Simulation summary

crystal	symmetry	theory	remark	electrons' part of the Pockels coefficient (r33) [pm/V]	electrons' part of the Pockels coefficient (r42) [pm/V]	electrons' part of the Pockels coefficient (r23) [pm/V]
NiNa2O2	Cmc2_1, no. 36	r²SCAN and r²SCAN+U	signs depend on the cell's orientation	-0.54	0.03	0.03